First-principles data

formula	case	functional	remark	shear DW width (FK model) [nm]
parallel-oriented bilayer of GaSe-type AlSe sliding with AbbA BccB as the initial and AbbA CaaC as the final stacking	stacking notation starts at the bottom, capitals mark anions	r2SCAN+rVV10	this method missed its lab check	4.74
WSi2N4 homobilayer, layers parallel, sliding from AbBcBbA BcCaCcB into AbBcBbA CaAbAaC stacking	layers pressed together at 8 GPa, registry given from bottom to top, anions as capital letters	rev-vdW-DF2	the same calculation in r2SCAN+rVV10 missed its lab check	4.09